{"compound": "bixbyite In2O3", "space_group": "Ia-3", "system": "interstitial N, charge 0, spin 1/2, about C1 symmetry, nucleus: In with 5 O at 2.12 to 2.24 Å and 1 N at 2.16 Å, 2.16 Å from the atom with the most spin", "method": "DD-PBE0 on HSE06 geometries", "remark": "the isotropic part lacks core polarization", "isotropic part of the ¹¹⁵In hyperfine interaction [MHz]": -48.2, "¹¹⁵In anisotropic HF coupling A_aniso (A∥ = A_iso + 2A_aniso) [MHz]": 6.53}
{"compound": "InGaZnO4", "space_group": "#10", "system": "complex formed by a vacant In site and substitutional Sn on the In site, Ga and Zn ordered in rows, charge -1, spin 1/2, on the In site with 6 O at a mean 2.19 Å and the In site with 6 O at a mean 2.19 Å, about C1 symmetry, nucleus: In with 6 O at 2.14 to 2.22 Å, 5.07 Å from the atom with the most spin", "method": "DD-PBE0 on HSE06 geometries", "remark": "the isotropic part lacks core polarization", "isotropic part of the ¹¹⁵In hyperfine interaction [MHz]": -5.11, "¹¹⁵In anisotropic HF coupling A_aniso (A∥ = A_iso + 2A_aniso) [MHz]": 0.25}